First-principles data

cubic gallium(III) phosphide ((110)-plane biaxial strain: +2%) was studied in DFT-PBEsol, where its hole effective mass (harmonic mean over directions) equals 0.199 m0, its strain energy per atom equals 8.707 meV atom⁻¹ and its mean in-plane normal stress in the tension-positive convention equals 3.530 GPa. Measurements on unstrained GaP (F-43m) find a hole mass of 0.5 m_e (mean value).

Within DFT (r2SCAN), titanium orthosilicate (space group No. 3) (remark: doubtful) is found to have a hole effective mass (harmonic mean over directions) of 2.401 m0.

Within r2SCAN+rVV10, ordered In<sub>0.25</sub>Ga<sub>0.75</sub>P (space group No. 160) ((11-20)-plane biaxial strain: +1.6%) is found to have a hole effective mass (harmonic mean over directions) of 0.257 m0.

Within DFT-PBEsol, KBiHf2O6 (space group Amm2) (-1.5% biaxial strain in the (100) plane) is found to have a hole effective mass (harmonic mean over directions) of 1.721 m0 and a mean in-plane normal stress in the tension-positive convention of -4.668 GPa.